DFT results

The reaction N-H* + In(NMe2)3 → N-In(NMe2)2* + HNMe2 (first ligand exchange) on β-Si3N4(0001) with 6.0 NH2 and 6.0 NH per nm² (1.50 nm² cell) was studied in transition-state theory on HSE06-D3(BJ)//r²SCAN+rVV10 with a ωB97M-V cluster correction (remark: r2SCAN+rVV10 missed its lab check on barriers), where its log10 of the first-order rate constant in s⁻¹ for barrier crossing from the adsorbed state at 100 °C equals 5.3, its log10 of the first-order rate constant in s⁻¹ for barrier crossing from the adsorbed state at 200 °C equals 6.9, its log10 of the first-order rate constant in s⁻¹ for barrier crossing from the adsorbed state at 300 °C equals 8.0 and its log10 of the first-order rate constant in s⁻¹ for barrier crossing from the adsorbed state at 400 °C equals 8.7.